formula, system, theory, remark, Mo 3d5/2 core-level binding energy relative to E_F (calibrated against one experimental peak) [eV], Mo 3d5/2 BE shift from the substrate signal [eV]
clean Mo(110), "surface Mo atom (bonded to 10 Mo, and to 3 C of the adsorbate; 0.2 Å above the adsorbate-free surface's top heavy atom) beside the adsorbed product of the step Pt(MeCp)Me3 → Pt(MeCp)Me2* + Me*, surface concentration Γ = 0.89 nm⁻²", PBEsol ΔSCF on r2SCAN+rVV10 geometries, "its lab check passed, but had no case like this; the product may have lower forms", 227.84, -0.05